OFR2 predicts that Ti4C in Pm-3m has a density of states within about 0.4 eV of the Fermi level of 1.402 states/eV per atom.

HSE predicts that intermetallic TiZrBi in I4/mmm has a density of states within about 0.4 eV of the Fermi level of 0.717 states/eV per atom.

GGA-PBEsol predicts that intermetallic CrCuAl in P4/nmm has a density of states within about 0.4 eV of the Fermi level of 0.474 states/eV per atom.

r²SCAN gives lead selenide (PbSe2) in Fd-3m a density of states within about 0.4 eV of the Fermi level of 0.677 states/eV per atom and a highest zone-centre vibration of the computed cell of 171.0 cm⁻¹.

r2SCAN+SOC predicts that scandium cobalt iridium boride (ScCoIr2B2) in Cccm (under biaxial strain of -2% in the (010) plane) has a density of states within about 0.4 eV of the Fermi level of 0.396 states/eV per atom, an energy relative to the unstrained cell of 14.18 meV/atom and a mean in-plane stress, positive in tension of -9.811 GPa.

AM05 gives calcium palladium ruthenium silicide (CaPdRuSi2) in F222 a density of states within about 0.4 eV of the Fermi level of 0.414 states/eV per atom.

r2SCAN+D3(BJ)-ATM predicts that Zn2Pt2Rh2VNb in C222 has a density of states within about 0.4 eV of the Fermi level of 0.456 states/eV per atom, a spin polarisation near the Fermi level of 25.31 %, a largest spin moment on one atom of 1.104 μB and an energy of mixing from NbRhPtZn and VRhPtZn in the I-4m2 structure of 0.001 meV/atom.

HSE predicts that intermetallic MgLaY in I4mm (+3.38% shear, axes [110] and [001]) has a density of states within about 0.4 eV of the Fermi level of 0.988 states/eV per atom, an energy relative to the unstrained cell of 3.779 meV/atom and a shear stress of 1.151 GPa.